Computed values

| Formula | Symmetry | System | Method | Remark | Result | experiment |
|---|---|---|---|---|---|---|
| RaHN | I4mm, #107 | $\mathrm{O_{N}}$ center, 1 in 8 | DFT-r2SCAN | - | lattice constant a 4.188 Å; lattice constant c 6.700 Å; mean distance from the doped site to its nearest neighbour 0.983 Å; change in volume per atom 1.964 % | - |
| Ni$_{4}$Pd$_{2}$FeMn | Pm, #6 | - | DFT-r2SCAN | doubtful: it includes the strain energy of another functional's geometry | energy of formation -0.17 eV/atom | - |
| Pd$_{4}$Ti | I4/m, #87 | neutral $\mathrm{Ti_{Pd}}$ center, 30-atom cell | BEEF-vdW | - | density of states within about 0.4 eV of the Fermi level 0.829 states/eV per atom | - |
| Al$_{2}$InNP$_{2}$(100) surface | I$\bar{4}$m2, #119 | 9.4 Å film | MACE-MPA-0+D3(BJ) (machine-learned potential) | - | surface energy 0.95 J/m2 | - |
| Ga$_{8}$AsSb$_{7}$ | P2, #3 | neutral $\mathrm{As_{Ga}}$ center (site 2 of 4), 32-atom cell | DFT-r2SCAN | - | calculated gap between filled and empty levels 0.036 eV | - |
| Nb$_{2}$Ta$_{8}$Zr | C2/m, #12 | - | DFT-r2SCAN | - | density of states within about 0.4 eV of the Fermi level 1.342 states/eV per atom | - |
| NiRh$_{2}$Ta | P4/mmm, #123 | neutral $\mathrm{Rh_{Ni}}$ center, 32-atom cell, from the pure elements | optPBE-vdW | doubtful: it includes the strain energy of another functional's geometry | defect formation energy -0.05 eV | - |
| rhombohedral perovskite potassium niobium oxide | - | $\mathrm{Ni_{Nb}}$ center, 25% Ni | DFT (LDA) | doubtful: the moment doesn't fit the electron count, so bands are partly filled on this k-mesh | net spin moment of the cell 0.532 μB; largest spin moment on one atom 0.036 μB | - |
| In$_{6}$AgZnAu$_{4}$Y$_{4}$Ca$_{2}$ | Imm2, #44 | - | DFT-PBEsol | - | bulk modulus 73 GPa | - |
| MgPb3S4 | R-3m | (11-20) surface, 4.0 Å film | r²SCAN+rVV10+SOC | doubtful: it includes the strain energy of another functional's geometry | surface energy 0.30 J/m2 | - |
| Nb$_{2}$SrKO$_{6}$ | Cmmm, #65 | $\mathrm{Se_{O}}$ center (site 2 of 2), 1 in 18 | DFT-PBEsol | - | substitution energy 5.61 eV | - |
| LaAt$_{3}$ | Cmcm, #63 | sheet, 1 layer | r²SCAN+D3(BJ) | - | mean distance to the nearest neighbour 3.344 Å; height between the outermost atoms 5.075 Å; lattice constant a 4.486 Å; lattice constant b 10.43 Å | - |
| Ga$_{2}$Pd$_{2}$LaBa(11$\bar{2}$0) surface | P$\bar{3}$m1, #164 | 4.5 Å film | DFT-PBEsol | - | work function 3.15 eV | - |
| In$_{2}$Ti$_{5}$Sb | I4/mmm, #139 | - | DFT-PBEsol | without LO-TO splitting | top optical phonon 262 cm-1 | - |
| iron(11$\bar{2}$0) surface | P6/mmm, #191 | 9.5 Å film | SevenNet-l3i5 (machine-learned potential) | - | surface energy 1.54 J/m2 | Fe (phase not stated): mean surface energy 1.95 J/m² (solid-vapor surface) |
| Hf$_{5}$C$_{3}$Sn$_{2}$ | C2/m, #12 | - | optPBE-vdW | - | density of states within about 0.4 eV of the Fermi level 0.281 states/eV per atom | - |